Calculated properties

Calculations on an F atom (in F5W; bonded to W; F-W 1.84 Å) of reacted WF6 (split into F5W (on Hf and O) and F (on Hf)) on bare monoclinic HfO2(-111) (coverage 0.76 per nm²) with PBEsol ΔSCF on r2SCAN+rVV10 geometries (remark: its lab check passed, but had no case like this; other products may be lower) yield a F 1s core-level binding energy (CLBE, from the surface's pre-adsorption vacuum level, aligned to one measured peak) of 690.06 eV.